{"compound": "monoclinic Ba3NiO6Zn2", "space_group": "C2", "method": "LDA+U", "remark": "doubtful: it includes the strain energy of another functional's geometry", "mixing enthalpy with respect to P3121 BaZnO2 and P3121 BaNiO2 [meV/atom]": 3.852}